Calculated properties

[HSE06] Lu₂ScAlO₆ (#12), Ti(Sc) defect, sublattice concentration 1/4: cell parameter a = 9.244 Å, unit cell dimension b = 5.355 Å, c = 5.314 Å, ⟨d⟩ from the doped site to its 6 NNs = 2.035 Å, change in average atomic volume = -0.626 %
[HSE12] In₂Sb₄O₈BrCl (#139) (remark: doubtful: it includes the strain energy of another functional's geometry): mixing energy relative to InSb₂O₄Br and InSb₂O₄Cl in the P4/mmm structure = 1.781 meV/atom
[r²SCAN+D3(BJ)-ATM] PdGa (P213), (001) surface, 12.2 Å film: work function φ = 4.48 eV
[LDA] Co₂PtSi₂ (#127), (100) surface plane, film thickness 16.5 Å (remark: doubtful: it includes the strain energy of another functional's geometry): surface energy per unit area = 2.41 J/m2
[HSE06] Tl₄Br₃At (#65), Cd(Tl) defect (next to 2 At and 4 Br), sublattice concentration 1/16 (remark: doubtful: it includes the strain energy of another functional's geometry): ΔE_sub = 1.37 eV
[r2SCAN] RbSO₂H (#12), V(Rb) (q = 0) defect (10-fold site), calculated in a cell of 40 atoms: average outward displacement of the defect's nearest neighbors = 0.073 Å, greatest distance moved by any host atom = 0.314 Å
[r2SCAN] YbZn2As2 (P-3m1), neutral Yb vacancy, 30-atom cell: average outward displacement of the defect's nearest neighbors = -0.016 Å, greatest distance moved by any host atom = 0.080 Å
[r²SCAN+D3(BJ)] YAlCO (P63mc), (11-20) surface, 8.6 Å film: EA = 1.96 eV
[r2SCAN] Ag₄Hg₂SeSI₄ (#8): cell volume per atom = 32.4 Å³/atom
[LDA] Si₂SSe₃ (#8), Sb(Se) defect (site 3 of 3), sublattice concentration 1/18 (remark: doubtful): calculated largest Eg near the Fermi energy = 0.988 eV
[r2SCAN] Ti6WIr5 (Cmmm), neutral Ir vacancy (site 1 of 3), 36-atom cell: greatest distance moved by any host atom = 0.104 Å
[r²SCAN+SOC] Cs₂PdS₂ (#71) (remark: doubtful): effective mass of electrons = 1.46 mₑ
[HSE06] Ba₂AgSbO₆ (#87): Voigt–Reuss–Hill shear modulus = 41.54 GPa, VRH Young's modulus = 110.9 GPa, elastic stiffness coefficient c11 = 221.6 GPa, elastic stiffness coefficient c12 = 83.61 GPa, elastic stiffness coefficient c13 = 77.78 GPa, elastic stiffness coefficient c33 = 127.2 GPa
[HSE06] BaSnO₂ (#59): mean distance to the closest neighbouring atom = 2.147 Å, unit cell dimension b = 6.394 Å, c = 7.718 Å, avg. distance from Ba to its 6 NNs = 2.709 Å
[MEAM (force field)] WNi₃ (#139), (100) surface plane, film thickness 3.5 Å: surface energy per unit area = 2.10 J/m2
[r²SCAN+D3(BJ)-ATM] ZrTiSi2O8 (Cm), Hf substituting for Ti, 1 in 4: ΔE_sub = -1.43 eV
[PBEsol] Ba3AsClBr2 (P4/mmm): cell volume per atom = 38.7 Å³/atom
[HSE06] Ta3AlC2 (P63/mmc), Hg substituting for Al, 25% Hg: density of states within about 0.4 eV of the Fermi energy = 0.235 states/eV per atom
[SevenNet-0 (machine-learned potential)] Ti₅Ni₃ (#123): lowest zone-center optical phonon frequency (negative if imaginary) = 62.21 cm-1
[HSE06] In2Al3P2As3 (C2), (100) surface, 18.2 Å film: calculated direct gap Eg,dir = 1.888 eV
[SOGGA] YNi₁₁Si (#12), Y(Ni) (q = 0) defect (next to 12 Ni, 1 Si and 1 Y), calculated in a cell of 26 atoms: density of states within about 0.4 eV of the Fermi energy = 1.243 states/eV per atom, total magnetic moment per cell = 0.005 μ_B, highest spin moment of any atom = 0.001 μ_B
[HSE06] Sc4C2F (R-3m): calculated band gap Eg = 0.00 eV
[r2SCAN] Y₈As₃PS₄ (#166): cell parameter a = 8.026 Å, c = 19.56 Å
[r²SCAN+rVV10] Mg₃Zn₃S₄Te₂ (#156), V(Te) (q = 0) defect (next to 4 Mg), supercell size: 36 atoms, reference: pure elements (remark: doubtful: it includes the strain energy of another functional's geometry): defect formation enthalpy ΔHf = 2.64 eV